DFT results

A neutral Ta vacancy (V_Ta) (next to 1 Ta and 7 W) in W13Ta3 (space group Amm2, orthorhombic) (calculated in a cell of 32 atoms) was studied in r2SCAN, where its mean outward relaxation of the nearest neighbours around the defect equals -0.046 Å and its largest displacement of a host atom equals 0.100 Å. Within HSE06, a neutral O vacancy (V_O) (next to 2 La and 2 Lu) in Lu3Y2LaO9 (space group Cm, monoclinic) (calculated in a cell of 30 atoms) is found to have a mean outward relaxation of the nearest neighbours around the defect of 0.021 Å and a largest displacement of a host atom of 0.116 Å. A neutral Se vacancy (V_Se) (site 3 of 7) in Ga3In5TeSe7 (space group Pm, monoclinic) (calculated in a cell of 32 atoms) was studied in r2SCAN+D3(BJ), where its mean outward relaxation of the nearest neighbours around the defect equals -0.139 Å and its largest displacement of a host atom equals 0.513 Å. Within r2SCAN+rVV10, a neutral I vacancy (next to 2 Ga and 1 Y) in YGaI4 (space group C2/m) (36-atom cell) is found to have a mean outward relaxation of the nearest neighbours around the defect of -0.002 Å and a largest displacement of a host atom of 0.419 Å. A neutral Ta vacancy in TaSn3S2Se6 (space group P3m1) (48-atom cell) was studied in r2SCAN+D3(BJ), where its mean outward relaxation of the nearest neighbours around the defect equals 0.053 Å and its largest displacement of a host atom equals 0.208 Å. Within HSE06, a neutral Zn antisite on the Cd site (Zn_Cd) (next to 1 S and 3 Se) in Zn3CdS3Se (space group P3m1, trigonal) (calculated in a cell of 48 atoms) is found to have a mean outward relaxation of the nearest neighbours around the defect of -0.151 Å and a largest displacement of a host atom of 0.187 Å. A neutral Bi vacancy (V_Bi) in BiAcK2Se4 (space group P2/m, monoclinic) (calculated in a cell of 32 atoms) was studied in r2SCAN, where its mean outward relaxation of the nearest neighbours around the defect equals 0.242 Å and its largest displacement of a host atom equals 0.282 Å. Within r2SCAN, a neutral Si vacancy (site 1 of 2) in Y8Si5As (space group I-4) (28-atom cell) is found to have a mean outward relaxation of the nearest neighbours around the defect of 0.039 Å and a largest displacement of a host atom of 0.137 Å. A neutral Sr vacancy (V_Sr) in SrSb2Se4 (space group Fdd2, orthorhombic) (calculated in a cell of 28 atoms) was studied in r2SCAN, where its mean outward relaxation of the nearest neighbours around the defect equals 0.014 Å and its largest displacement of a host atom equals 0.671 Å. A neutral Se vacancy (V_Se) (next to 4 Sr and 2 Y) in YSr4Se5 (space group I4/m, tetragonal) (calculated in a cell of 30 atoms) was studied in r2SCAN, where its mean outward relaxation of the nearest neighbours around the defect equals 0.009 Å and its largest displacement of a host atom equals 0.169 Å. Within r2SCAN, a neutral Mn vacancy (V_Mn) (site 3 of 3) in BaMnO3 (barium manganite) (space group R3m, rhombohedral) (calculated in a cell of 30 atoms) is found to have a mean outward relaxation of the nearest neighbours around the defect of 0.176 Å and a largest displacement of a host atom of 0.293 Å. Within r2SCAN, a neutral Sc vacancy (V_Sc) in AlGa2ScN4 (space group P-4m2, tetragonal) (calculated in a cell of 32 atoms) is found to have a mean outward relaxation of the nearest neighbours around the defect of 0.346 Å and a largest displacement of a host atom of 0.353 Å. Within r2SCAN, a neutral Te-on-Hg antisite in HgMgTe2 (space group R3m) (28-atom cell) is found to have a mean outward relaxation of the nearest neighbours around the defect of 0.198 Å and a largest displacement of a host atom of 0.287 Å. A neutral Sb vacancy (site 3 of 3) in Al4PSb3 (space group R3m) (32-atom cell) was studied in r2SCAN, where its mean outward relaxation of the nearest neighbours around the defect equals -0.191 Å and its largest displacement of a host atom equals 0.467 Å. Within HSE06, a neutral C vacancy (V_C) (site 4 of 6) in TiSi2C3 (space group Cm, monoclinic) (calculated in a cell of 48 atoms) is found to have a mean outward relaxation of the nearest neighbours around the defect of -0.053 Å and a largest displacement of a host atom of 0.417 Å. A neutral Ga vacancy (V_Ga) (next to 1 In, 1 P and 2 Sb) in Ga3In3P4Sb2 (space group P1, triclinic) (calculated in a cell of 36 atoms) was studied in r2SCAN, where its mean outward relaxation of the nearest neighbours around the defect equals -0.262 Å and its largest displacement of a host atom equals 0.625 Å.